Calculated properties

Formula & Symmetry & Method & Result \\
\hline
NaLiSe & F-43m & PBEsol on HSE06 bands + spin-orbit coupling & spherically averaged electron mobility μ_n (300 K) 77.01 cm2/V·s \\
GaAlP2 & P3m1 & PBEsol on HSE06 bands + spin-orbit coupling & spherically averaged electron mobility μ_n (300 K) 420.8 cm2/V·s; basal-plane electron mobility at 300 K 410.0 cm2/V·s; 300 K electron mobility along the crystallographic c-axis 442.4 cm2/V·s; electron mobility μ_e in the loading direction at T = 300 K 410.0 cm2/V·s; average electron mobility perpendicular to the stress at 300 K 426.2 cm2/V·s; hole mobility μ_h at 300 K (averaged over directions) 169.7 cm2/V·s \\